Computed values

PBE+D3(BJ) predicts that a neutral Sb-site vacancy (VSb) in BiSbSe₃ (R3m, #160) (periodic cell with 35 atoms) has a mean outward shift of the defect site's first shell of neighbours of 0.042 Å and a largest shift of a host atom of 0.124 Å.

DFT (PBE) predicts that PdAuSn₂ (P-3m1, #164) has a lattice constant a of 4.236 Å, a lattice constant c of 5.674 Å, a density of 10.19 g/cm³, a mean distance to the nearest neighbour of 2.797 Å and a shortest distance between two atoms of 2.783 Å.

HSE06@PBE gives the (001) facet of SrCaGe (Pnma, #62) (9.2 Å thin film) an electron affinity of 2.3 eV.

AM05 predicts that neutral interstitial H (Hᵢ) in Tc₂Al (I4/mmm, #139) (supercell of 27 atoms, under aluminum-rich conditions) (remark: doubtful: it includes the strain energy of another functional's geometry) has a formation energy of 0.5 eV.

DFT (PBE) gives the (11-20) surface of TlBi2 (P6/mmm) (14.4 Å film) a work function of 3.9 eV.

DFT (PBEsol) gives the (010) facet of MnP-type platinum monogermanide (7.4 Å thin film) a density of states within about 0.2 eV of the Fermi level of 0.405 states/eV per atom.

DFT (PBE) predicts that a Sb dopant on a Se site (SbSe) in Sn₂SSe (R-3m, #166) (substituted fraction x = 1/7) (remark: doubtful) has a substitution energy of 1.1 eV.

PET-OMAD-S+D3(BJ) (machine-learned potential) predicts that the (010) facet of Cd₃ZnSe₄ (Cm, #8) (6.3 Å thin film) has a surface energy of 0.5 J/m².

DFT-LDA gives alpha-quartz SiO2 (P3221) (remark: doubtful) a hole mass (harmonic mean over directions) of 3.158 m_e.

MS2 predicts that CuCo2S4 (Fd-3m) (remark: doubtful: it includes the strain energy of another functional's geometry) has a formation energy of -0.6 eV per atom.

DFT (PBEsol) predicts that the (100) facet of TiVO₄ (Cmmm, #65) (6.4 Å thin film) (remark: doubtful: it includes the strain energy of another functional's geometry) has a surface energy of 0.4 J/m².

DFT (r2SCAN) predicts that the (100) surface of NaFeAs (P4/nmm) (3.9 Å film) (remark: doubtful: it includes the strain energy of another functional's geometry) has a surface energy of 1.0 J/m².

DFT (r2SCAN) predicts that the (101) facet of Ca₃Cu₂O₄Cl₂ (I4/mmm, #139) (3.8 Å thin film) has a density of states within about 0.2 eV of the Fermi level of 0.284 states/eV per atom.

DFT-LDA gives Hg4SeS3 (P-43m) a formation energy of -0.2 eV per atom.

rev-vdW-DF2 gives a neutral W-site vacancy (VW) in TaWTe₄ (P-6m2, #187) (periodic cell with 24 atoms) a density of states within about 0.4 eV of the Fermi level of 0.691 states/eV per atom.

revPBE gives the (110) facet of D03 trimanganese silicide (8.0 Å thin film) (remark: doubtful) a net magnetic moment of 0.9 μB per atom.

DFT (r2SCAN) gives GaAlAs₂ (Cm, #8) a volume of 23 Å³ per atom.

DFT (r2SCAN) gives BaSrZrTiO₆ (F-43m, #216) a computed band gap of 2.9 eV.

DFT (PBE) predicts that the (10-10) facet of MgZnSe₂ (P6₃mc, #186) (7.2 Å thin film) has an ionization potential of 5.9 eV.

DFT (PBE) predicts that Si₄GeC₃ (P-43m, #215) (remark: doubtful) has a density of states within about 0.4 eV of the Fermi level of 0.115 states/eV per atom.

DFT (PBE) gives the (010) surface of HfZrO4 (Pmmn) (5.4 Å film) a surface energy of 1.7 J/m².

DFT (r2SCAN) gives CdHgBeZnS₄ (Cm, #8) a hole mass (harmonic mean over directions) of 0.458 m_e and an energy of mixing from CdHgZn2S4 and CdHgBe2S4 in the P3m1 structure of -1.253 meV/atom.

DFT-LDA predicts that an Al dopant on a Si site (AlSi) (site 2 of 5) in Si₅GeN₈ (Cc, #9) (substituted fraction x = 1/10) (remark: doubtful) has a net spin moment of the cell of 0.500 μB and a largest spin moment on one atom of 0.201 μB.

DFT (PBEsol) predicts that the (100) facet of alpha-ThSi2-type strontium disilicide (4.4 Å thin film) has a mean distance to the nearest neighbour of 2.559 Å, a distance between the film's outermost nuclei of 2.768 Å and a shortest distance between two atoms of 2.312 Å.

DFT (PBE) gives Mg₂GeSiN₄ (Pc, #7) a computed band gap of 3.2 eV.

PET-MAD-S 1.6 (machine-learned potential) gives TaVSb₂O₁₀ (Cm, #8) a highest zone-centre vibration of the computed cell of 987.4 cm⁻¹.

DFT (r2SCAN) predicts that a neutral Al-site vacancy (VAl) (site 1 of 3) in InAl₃O₆ (Cm, #8) (periodic cell with 30 atoms) has a computed widest gap near the Fermi level of 2.935 eV and a computed gap between filled and empty levels of 0.000 eV.

DFT (r2SCAN) gives Ti₂NbN₃ (P-1, #2) a density of states within about 0.4 eV of the Fermi level of 0.406 states/eV per atom.

rev-vdW-DF2 predicts that I substituting for Te (site 1 of 3) in WMoSeTe3 (P3m1) (1 in 12) has a lattice constant a of 3.469 Å, a lattice constant c of 13.85 Å, a mean distance from the doped site to its 3 nearest neighbours of 2.765 Å and a change in volume per atom of -0.200 %.

DFT (PBEsol) predicts that the (010) surface of Ga3As2Sb (Imm2) (12.3 Å film) has an electron affinity of 4.1 eV.

DFT (r2SCAN) gives a neutral C vacancy in Cs2PtC2 (P-3m1) (30-atom cell, from the pure elements) a formation energy of 4.1 eV.

SevenNet-l3i5 (machine-learned potential) predicts that a Bi dopant on a Ge site (BiGe) in GeHfO₄ (P6₃mc, #186) (substituted fraction x = 1/6) has a substitution energy of 3.3 eV.